Computed values

Task: estimate the r²SCAN-D4//ωB97X-D3(BJ) result for the gas-phase DEA process e⁻ + Se(OH) → Se + OH⁻ (remark: not checked against measurements).
Answer: thermodynamic threshold energy at 0 K 1.24 eV

Q: What does PBEsol give for a cluster of 5 In atoms on α-cristobalite SiO2(101) with 4.9 surface F per nm² (best structure from the search, no reaction with the substrate) (remark: the same calculation in r2SCAN+rVV10 missed its lab check)?
A: The −E_form per atom of the adsorbed cluster, relative to isolated adatoms (positive = stable) is 1.39 eV, the single-atom removal energy, referenced to an isolated adatom on the surface is 1.89 eV and the cluster binding energy per atom with respect to atoms in vacuum (> 0 if bound) is 1.55 eV.

Task: estimate the rev-vdW-DF2 result for CHCHCHC adsorbed on the Rh(111) surface precovered with 4.0 × 10^14 N atoms/cm² (surface cell area 1.01 nm²) (remark: this method missed its lab check on clean surfaces; the layer rearranges into a higher form than its reference, and a lower one may exist).
Answer: formation energy with CH4(g) and H2(g) as reference states 4.30 eV and ΔE_ads relative to the clean surface (positive = weaker adsorption) 0.61 eV

Q: What does a collision-limit estimate on ωB97M-V//PBE0-D3(BJ) give for the gas-phase reaction ZrMe(OMe)3 → ZrMe(OMe)2 + OMe (remark: not checked against measurements)?
A: The upper bound on log10(k∞/s⁻¹) at 200 °C is -34.4, the upper bound on log10(k∞/s⁻¹) at 300 °C is -25.0 and the upper bound on log10(k∞/s⁻¹) at 400 °C is -18.3.

Task: estimate the r²SCAN on r²SCAN+rVV10 geometries result for a C atom (in C5H7O2; bonded to H and 2 C) of reacted acetylacetone (enol) (split into C5H7O2 (on Ga) and H (on N)) on pristine GaN (10-10) facet (surface coverage 1.01 nm⁻²) (remark: other products may be lower).
Answer: Bader charge on C in the ground state 0.07 e, Bader charge on C in the core-hole state, including the charge of the hole -1.24 e and increase in the adsorbate's Bader electron population with the core hole (an overestimate of the charge transfer) 0.19

Q: What does HSE06 on r²SCAN geometries give for an In atom (bonded to 5 O; 2.16 Å from the defect) at an O vacancy (charge 0; the missing O was bonded to 4 In; nearest metals In at 1.7 Å, In at 2.2 Å, In at 2.3 Å, In at 2.6 Å and Zn at 3.1 Å) in amorphous oxide of In and Zn in the atomic ratio 1:1 (remark: such values missed their lab check, which had only other elements; a learned potential made the glass; includes a lasting rearrangement of the glass; the sign means little, as η is near 1)?
A: The ¹¹⁵In quadrupolar coupling constant C_Q is -130 MHz.

Q: What does r²SCAN-D4//ωB97X-D3(BJ) give for the dissociative attachment process e + CF2BrI → I + CF2Br⁻ in the gas phase (remark: not checked against measurements)?
A: The thermodynamic threshold energy at 0 K is -0.19 eV.

Q: What does r²SCAN molecular dynamics give for the recoil ejection of Cu from the surface of initially adsorbate-free Cu(111) slab with H added at an areal density of 13.7 nm⁻² (kick along the outward normal to the Cu atom, which has 9 Cu-Cu and 3 Cu-H bonds to the surface and lies 0.79 Å below the highest atom, 0.66 nm² cell at 0 K, one trajectory after a recoil of 5.653 eV)?
A: The potential energy change at 13.95 fs is 0.28 eV, the potential energy change at 24.95 fs is 0.78 eV, the potential energy change at 40.35 fs is 1.66 eV, the potential energy change at 55.75 fs is 2.65 eV, the potential energy change at 73.35 fs is 3.68 eV and the potential energy change at 97.55 fs is 4.56 eV.

Task: estimate the r2SCAN result for a freestanding 0.62-nm-thick (111)-oriented thin film of cubic NiSi2 (#225) (conduction along [10-1] at 300 K, slab of 6 atomic layers cleaved to leave Si 0.78 Å above the underlying Ni plane on each face, ordered array of 8 Cl adatoms per nm² on the upper face) (remark: not checked against measurements).
Answer: ballistic conductance divided by width (Gb/W) 5.58 G₀/nm, ballistic electrical conductance divided by cross-section area 0.696 ×10¹⁵ S/m², ratio of ballistic conductance per cross-sectional area to that of the bulk 1.26 and σ/σ_bulk (same constant τ) 1.16

Q: What does a collision-limit estimate on ωB97M(2)//PBE0-D3(BJ) give for the gas-phase reaction TiCpH3 → TiCpH2 + H (remark: not checked against measurements)?
A: The upper bound on log10(k∞/s⁻¹) at 200 °C is -8.2, the upper bound on log10(k∞/s⁻¹) at 300 °C is -3.7 and the upper bound on log10(k∞/s⁻¹) at 400 °C is -0.4.

Q: What does r²SCAN-D4//ωB97X-D3(BJ) give for the gas-phase ion-pair formation e⁻ + AlH2(NHMe) → AlH(NHMe)⁺ + H⁻ + e⁻ (remark: not checked against measurements)?
A: The thermodynamic threshold energy at 0 K is 9.70 eV.

Q: What does LAK on r²SCAN geometries give for a Zn atom (bonded to 3 O; to 4 O without the defect; 2.04 Å from the defect) at an O vacancy (charge 0; the missing O was bonded to 1 In and 3 Zn; nearest metals In at 1.9 Å, Zn at 2.0 Å, Zn at 2.5 Å, Zn at 2.6 Å and Zn at 3.3 Å) in amorphous oxide of In and Zn in the atomic ratio 1:2 (remark: such values missed their lab check; a learned potential made the glass; the structure isn't a minimum in HSE06; includes a lasting rearrangement of the glass)?
A: The ⁶⁷Zn quadrupole coupling constant (C_Q) is -7.8 MHz.

Q: What does r²SCAN+rVV10 give for one Ne atom in HfO2 (amorphous) (remark: not checked against measurements; a learned potential made the glass; in some cells the gas only turns or shifts at the saddle, or a lower path may be missing)?
A: The energy barrier for permeation from the gas phase to the highest saddle point on the most favourable path through the glass, median across 5 simulation cells is 2.88 eV and the gas permeation activation barrier with zero-point vibrational energy (free gas to the highest point on the easiest path through the amorphous matrix, median for 5 cells) is 2.93 eV.

Task: estimate the HSE06 on r²SCAN+rVV10 geometries result for Al0.75Sc0.25N with 4.17% cation-site Gd doping in the layered-hexagonal (h-BN-type) phase, layers held planar (zero stress, one Al34Sc12Gd2N48 special quasirandom structure (SQS)) (remark: not checked against measurements; 4f levels left out).
Answer: valence band edge relative to the wurtzite VBM, with levels aligned at the anions 1.28 eV and LUMO level relative to the wurtzite phase's LUMO, aligned at the anions -0.42 eV

Task: estimate the scalar-relativistic LDA result for an isolated neutral Sb–Hf atom pair (ΔE = E_pair − ΣE_atom, lowest electronic state identified) (remark: not checked against measurements).
Answer: potential energy of interaction with the atoms 0.4 Å apart 8080.8 eV, potential energy of interaction with the atoms 0.45 Å apart 5556.7 eV, potential energy of interaction with the atoms 0.5 Å apart 3937.1 eV, potential energy of interaction with the atoms 0.6 Å apart 2132.3 eV, potential energy of interaction with the atoms 0.7 Å apart 1217.0 eV and potential energy of interaction with the atoms 0.8 Å apart 714.6 eV

Task: estimate the r²SCAN+rVV10 result for the etch step (*Ge)2(*GeH)GeH + MeOH(g) → (*Ge)2(*GeH)Ge(OCH3) + H2(g) (MeOH replacing H) on Ge(100)-(2×1), with one H on each dimer atom (1.28 nm² cell) (remark: not checked against measurements).
Answer: pre-reaction adsorption energy (negative = favorable) -0.31 eV, E_rxn (non-interacting products minus non-interacting reactants) -0.19 eV, ΔE (separated reactants → adsorbed products) -0.25 eV and desorption energy of the gas-phase product 0.06 eV

Task: estimate the r²SCAN+rVV10 result for O on S's site in free-standing monolayer SnS (puckered) (remark: depends on the cell's size; not checked against measurements).
Answer: neutral formation energy from O2 gas and α-S -1.43 eV

Q: What does rev-vdW-DF2//r²SCAN+rVV10 give for ZrCl4 adsorbed on a full inhibitor layer of (dimethylamino)trimethylsilane (bound by SiMe3(NMe2) → SiC5H14N* + ½ H2; 2.0 per nm²) on bare W(110) slab (1.48 nm² supercell) (remark: not checked against measurements; the inhibitors move aside, over an unknown barrier)?
A: The adsorption energy of the intact molecule, negative when bound is -1.46 eV.

Q: What does r²SCAN+rVV10 give for OH-terminated a-Al2O3 (rearranged) after substitution of F for 3.6 OH per nm² (1.11 nm² surface cell) (remark: a rebuilt layer, which a real surface needn't reach; one patch of a glass that a learned potential made)?
A: The valence band maximum of the slab's upper half relative to vacuum is -7.06 eV and the LUMO level of the upper half of the slab relative to vacuum is -2.69 eV.

Task: estimate the r²SCAN+rVV10 result for the etch step *Al + *NH2 + HF(g) + HF(g) → *Al-F + HF(g) + NH3(g) (HF turning NH2 into NH3, with a second HF as the proton's relay) on NH2/NH3-terminated AlN(0001) (3:1 ratio, all topmost Al sites occupied) (1.00 nm² surface cell) (remark: one edge is a state of the slab's back; the polar slab has an unscreened field).
Answer: energy of the highest occupied state of the initial slab, referenced to vacuum -5.24 eV, slab conduction band minimum (CBM) including surface states, relative to vacuum, before reaction -2.41 eV, highest occupied energy level of the slab relative to vacuum after the reaction step and removal of any gaseous product -5.42 eV and slab LUMO energy vs. vacuum after reaction, with any gas-phase product removed -2.78 eV

Q: What does PBE0-D3(BJ)//ωB97X-D3(BJ) give for the gas-phase dissociative electron attachment e⁻ + Ge(CH2tBu)Cl3 → GeCl3⁻ + CH2tBu (remark: not checked against measurements)?
A: The thermodynamic threshold energy at 0 K is -0.58 eV.

Q: What does rev-vdW-DF2 give for atomic H adsorbed on Si/Ti-terminated C54-TiSi2(131) (axes a < b < c)?
A: The total net Bader charge summed over the adsorbate atoms is -0.51 e, the adsorption-induced work function shift Δφ for a surface area of 1.11 nm² per adsorbate is 0.04 eV and the highest harmonic vibrational frequency of the adsorbate is 1167 1/cm.

Task: estimate the ωB97X-D3(BJ) result for gaseous Cu(NH2) (name: amidocopper).
Answer: Hirshfeld charge on Cu 0.35 e and Hirshfeld partial charge on the amido ligand -0.35 e

Q: What does PBE0-D3(BJ)//ωB97X-D3(BJ) give for the gas-phase dissociative ionization e⁻ + Re(NMe2) → Re + NMe2⁺ + 2 e⁻ (remark: not checked against measurements; a ground state's spin is unsure; the ion is taken intact, though it has a lower isomer)?
A: The thermodynamic threshold energy at 0 K is 10.99 eV.